compound & symmetry & case & functional & result \\
\hline
Tl$_{6}$Pd & P4/mmm & - & SOGGA & electronic density of states near the Fermi level (within about 0.2 eV) 0.532 states/eV per atom \\
BiIn$_{3}$Ag$_{12}$ & Im$\bar{3}$m & -2.4% uniaxial strain along [001] & PBEsol & average volume per atom 18.2 Å3/atom \\
AlNiTcTi & F$\bar{4}$3m & on the lattice of TiTcPtAl & PBEsol & total magnetic moment per atom 0.00 μB/atom \\
PbSi$_{5}$Ge$_{6}$ & P3m1 & - & MS2 & electronic density of states near the Fermi level (within about 0.4 eV) 0.141 states/eV per atom \\